Computed values

amorphous SiO2 with 4.1 OH per nm², Si atom (in C2H5OSi; bonded to O, and to 3 O of the surface) of the adsorbed product of the step O-H* + (O)2Si(OEt)2* → (O)3Si(OEt)* + EtOH (earlier: Si(OEt)4 binds at O-H and loses OEt as EtOH, then the grafted group loses OEt as EtOH to another O-H), coverage 0.69 per nm² by r²SCAN+rVV10 (remark: one small patch, and a learned potential made the glass; the surface is metastable, as it has a lower form; the product may have lower forms) => d_Si-O 1.60 Å, closest Si–O contact distance to the surface 1.64 Å, longest adsorbate–surface Si–O bond 1.67 Å, height above the topmost non-hydrogen atom of the adsorbate-free surface -0.3 Å
theta-Al2O3, Ga_{Al}-Si_{Al} complex, q = -1, point group C1 by PBEsol at r²SCAN's lattice => smallest bond length r(Si–O) at the defect centre 1.659 Å
ZrHfO4 (Pc, monoclinic), Si_{Hf}-Vac_{Hf} complex, polar o-phase, Hf/Zr on alternating (001) planes, q = -4, defect point group C1 by HSE06 at r²SCAN's lattice => smallest bond length r(Si–O) at the defect centre 1.582 Å